First-principles data

1. RuAsSe (P21), chlorine substituting for selenium (Cl_Se), 2a (0.35, 0.88, 0.88): r2SCAN with HSE06 band edges (remark: further charges may be stable) unpaired-electron count n_unp at a net charge of +1 0.00, unpaired-electron count n_unp at a net charge of 0 1
2. InSe3 (P1), Se vacancy, site 1a at 0.98 0.73 0.35: r2SCAN+rVV10 with HSE06 band edges (remark: further charges may be stable) unpaired-electron count n_unp at a net charge of +2 0.00, unpaired-electron count n_unp at a net charge of +1 1, unpaired-electron count n_unp at a net charge of 0 0.00, unpaired-electron count n_unp at a net charge of -3 1, unpaired-electron count n_unp at a net charge of -4 0.00
3. Dy2ZnS4 (Pnma), nickel substituting for zinc (Ni_Zn): r2SCAN with HSE06 band edges unpaired-electron count n_unp at a net charge of +1 3, unpaired-electron count n_unp at a net charge of 0 2, unpaired-electron count n_unp at a net charge of -1 1, unpaired-electron count n_unp at a net charge of -2 0.00
4. cubic ZnIn2S4 (Fd-3m), nitrogen substituting for sulfur (N_S): r2SCAN with HSE06 band edges unpaired-electron count n_unp at a net charge of +3 0.00, unpaired-electron count n_unp at a net charge of +2 1, unpaired-electron count n_unp at a net charge of +1 0.00, unpaired-electron count n_unp at a net charge of -1 0.00
5. ordered ZnGe0.5Si0.5N2 (I-4), aluminum substituting for germanium (Al_Ge): r2SCAN with HSE06 band edges (remark: further charges may be stable) unpaired-electron count n_unp at a net charge of 0 1, unpaired-electron count n_unp at a net charge of -1 0.00
6. fergusonite YTaO4 (C2/c), tantalum vacancy defect (Vac_Ta): r2SCAN with HSE06 band edges (remark: further charges may be stable) unpaired-electron count n_unp at a net charge of +3 0.00, unpaired-electron count n_unp at a net charge of +2 1, unpaired-electron count n_unp at a net charge of 0 1, unpaired-electron count n_unp at a net charge of -1 2, unpaired-electron count n_unp at a net charge of -5 0.00
7. Cu2MgSiSe2S2 (Fmm2), phosphorus substituting for silicon (P_Si): r2SCAN with HSE06 band edges unpaired-electron count n_unp at a net charge of +1 0.00, unpaired-electron count n_unp at a net charge of 0 1, unpaired-electron count n_unp at a net charge of -1 0.00
8. CdZn4Te4Se (Imm2), Zn vacancy, site 4d at 0 0.4 0.03: r2SCAN+rVV10 with HSE06 band edges (remark: further charges may be stable) unpaired-electron count n_unp at a net charge of -1 1, unpaired-electron count n_unp at a net charge of -2 0.00
9. InGa2Sb3 (Cc), In vacancy: r2SCAN+rVV10 with HSE06 band edges unpaired-electron count n_unp at a net charge of 0 1, unpaired-electron count n_unp at a net charge of -1 0.00, unpaired-electron count n_unp at a net charge of -3 0.00
10. ordered Hg0.25Cd0.75Te (P-43m), tellurium-on-mercury antisite defect (Te_Hg): r2SCAN+rVV10 with HSE06 band edges unpaired-electron count n_unp at a net charge of +2 0.00, unpaired-electron count n_unp at a net charge of +1 1, unpaired-electron count n_unp at a net charge of 0 0.00
11. HfO2 (Pca21), C on O's site, site 4a at 0.23 0.96 0.75: r2SCAN with HSE06 band edges unpaired-electron count n_unp at a net charge of +4 0.00, unpaired-electron count n_unp at a net charge of +2 0.00, unpaired-electron count n_unp at a net charge of +1 1, unpaired-electron count n_unp at a net charge of 0 0.00, unpaired-electron count n_unp at a net charge of -1 1, unpaired-electron count n_unp at a net charge of -2 0.00
12. Sr2YAlTe5 (Cmc21), strontium vacancy defect (Vac_Sr), 4a (0, 0.12, 0): r2SCAN+rVV10 with HSE06 band edges (remark: further charges may be stable) unpaired-electron count n_unp at a net charge of +2 0.00, unpaired-electron count n_unp at a net charge of 0 0.00, unpaired-electron count n_unp at a net charge of -1 1, unpaired-electron count n_unp at a net charge of -2 0.00
13. K2AgAs3Se6 (P21/c), barium substituting for potassium (Ba_K), 4e Wyckoff site, (x, y, z) = (0.28, 0.63, 0.61): r2SCAN+rVV10 with HSE06 band edges (remark: further charges may be stable) unpaired-electron count n_unp at a net charge of +1 0.00, unpaired-electron count n_unp at a net charge of 0 1
14. CuMg2GaS4 (I-42m), zinc substituting for gallium (Zn_Ga): r2SCAN with HSE06 band edges (remark: further charges may be stable) unpaired-electron count n_unp at a net charge of 0 1, unpaired-electron count n_unp at a net charge of -1 0.00
15. 2H-WTe2 (P63/mmc), tellurium vacancy defect (Vac_Te): r2SCAN+rVV10 with HSE06 band edges unpaired-electron count n_unp at a net charge of 0 0.00, unpaired-electron count n_unp at a net charge of -1 1
16. BaPd2S4 (P21/m), nitrogen substituting for sulfur (N_S), 2e Wyckoff site, (x, y, z) = (0.03, 0.25, 0.79): r2SCAN with HSE06 band edges unpaired-electron count n_unp at a net charge of +1 0.00, unpaired-electron count n_unp at a net charge of 0 1, unpaired-electron count n_unp at a net charge of -1 0.00
17. CaGa2Se4 (I422), gallium-on-calcium antisite defect (Ga_Ca): r2SCAN+rVV10 with HSE06 band edges unpaired-electron count n_unp at a net charge of +1 0.00, unpaired-electron count n_unp at a net charge of 0 1, unpaired-electron count n_unp at a net charge of -1 0.00
18. Be2TeSe (I-42d), Ni on Be's site: r2SCAN with HSE06 band edges unpaired-electron count n_unp at a net charge of +1 3, unpaired-electron count n_unp at a net charge of 0 2, unpaired-electron count n_unp at a net charge of -1 1
19. Cd4ZnSe5 (R3m), interstitial Se: r2SCAN+rVV10 with HSE06 band edges unpaired-electron count n_unp at a net charge of +1 1, unpaired-electron count n_unp at a net charge of 0 0.00
20. Sr2CuO2Br (R-3m), hydrogen at an interstitial site (H_i): r2SCAN with HSE06 band edges unpaired-electron count n_unp at a net charge of +1 0.00, unpaired-electron count n_unp at a net charge of 0 1, unpaired-electron count n_unp at a net charge of -1 0.00
21. 2H-WSe2 (P63/mmc), carbon at an interstitial site (C_i): r2SCAN+rVV10 with HSE06 band edges unpaired-electron count n_unp at a net charge of 0 0.00, unpaired-electron count n_unp at a net charge of -1 1, unpaired-electron count n_unp at a net charge of -2 0.00
22. α-PtO2 (P63mc), platinum vacancy defect (Vac_Pt): r2SCAN+rVV10 with HSE06 band edges (remark: further charges may be stable) unpaired-electron count n_unp at a net charge of 0 0.00, unpaired-electron count n_unp at a net charge of -1 3, unpaired-electron count n_unp at a net charge of -2 2, unpaired-electron count n_unp at a net charge of -3 1
23. CuSbS3 (R-3), antimony-on-sulfur antisite defect (Sb_S): r2SCAN+rVV10 with HSE06 band edges (remark: further charges may be stable) unpaired-electron count n_unp at a net charge of +3 0.00, unpaired-electron count n_unp at a net charge of +2 1, unpaired-electron count n_unp at a net charge of +1 0.00, unpaired-electron count n_unp at a net charge of 0 1
24. Bi2Ti2O7 (C2/m), titanium vacancy defect (Vac_Ti): r2SCAN with HSE06 band edges (remark: further charges may be stable) unpaired-electron count n_unp at a net charge of +4 0.00, unpaired-electron count n_unp at a net charge of +3 1, unpaired-electron count n_unp at a net charge of +2 0.00, unpaired-electron count n_unp at a net charge of 0 2, unpaired-electron count n_unp at a net charge of -1 1, unpaired-electron count n_unp at a net charge of -2 0.00
25. ordered MgSiAs0.5P1.5 (C2), oxygen substituting for phosphorus (O_P), Wyckoff 2b, (x, y, z) = (0, 0.72, 0.5): r2SCAN with HSE06 band edges unpaired-electron count n_unp at a net charge of +1 0.00, unpaired-electron count n_unp at a net charge of 0 1, unpaired-electron count n_unp at a net charge of -1 0.00
26. CaF2 (Fm-3m), Y on Ca's site: r2SCAN with HSE06 band edges (remark: further charges may be stable) unpaired-electron count n_unp at a net charge of +1 0.00, unpaired-electron count n_unp at a net charge of 0 1
27. α-cristobalite GeO2 (P41212), aluminum substituting for germanium (Al_Ge): r2SCAN with HSE06 band edges (remark: further charges may be stable) unpaired-electron count n_unp at a net charge of 0 1, unpaired-electron count n_unp at a net charge of -1 0.00
28. BeCN2 (I-42d), native beryllium interstitial (Be_i): r2SCAN with HSE06 band edges unpaired-electron count n_unp at a net charge of +2 0.00, unpaired-electron count n_unp at a net charge of +1 1, unpaired-electron count n_unp at a net charge of 0 0.00, unpaired-electron count n_unp at a net charge of -1 1, unpaired-electron count n_unp at a net charge of -2 0.00
29. C17H16N2 (P-1), S on N's site, site 2i at 0.17 0.87 0.19: r2SCAN+rVV10 with HSE06 band edges unpaired-electron count n_unp at a net charge of +1 0.00, unpaired-electron count n_unp at a net charge of 0 1, unpaired-electron count n_unp at a net charge of -1 0.00
30. ordered In0.5Ga0.5N (I-42d), nitrogen-on-indium antisite defect (N_In): r2SCAN with HSE06 band edges unpaired-electron count n_unp at a net charge of +2 0.00, unpaired-electron count n_unp at a net charge of +1 1
31. K2Au2SnS4 (P-1), barium substituting for potassium (Ba_K), Wyckoff position 2i (0.21, 0.19, 0.58): r2SCAN+rVV10 with HSE06 band edges unpaired-electron count n_unp at a net charge of +1 0.00, unpaired-electron count n_unp at a net charge of 0 1, unpaired-electron count n_unp at a net charge of -1 0.00
32. BaZnPF (P4/nmm), nickel substituting for zinc (Ni_Zn): r2SCAN with HSE06 band edges unpaired-electron count n_unp at a net charge of +1 3, unpaired-electron count n_unp at a net charge of 0 2, unpaired-electron count n_unp at a net charge of -1 1